Simulation summary

cubic NaBaRhH6 (F-43m) / DFT-r2SCAN / ρ 3.80 g cm⁻³ / energy relative to competing phases -25 meV atom⁻¹ / cohesive energy 3.07 eV per atom